We ran CCSD(T) with measured sublimation enthalpies and rev-vdW-DF2's formation energy of the solid on the reaction Ru(chd)(CO)3(g) + Al(C2H5)3(g) → RuAl(s) + chd(g) + 3 C2H4(g) + 3 CO(g) + 3/2 H2(g) (chd: 1,3-cyclohexadiene) and found that its reaction enthalpy at 298 K is 2.83 eV.
When the reaction Rh(CH2CHCHCH2)Cp(g) + 15/2 H2(g) → Rh(s) + CH2CHCHCH2(g) + 5 CH4(g) is calculated with ωB97M(2) with measured sublimation enthalpies (remark: the same calculation in ωB97M-V missed its lab check), the reaction enthalpy at 298 K is -5.26 eV.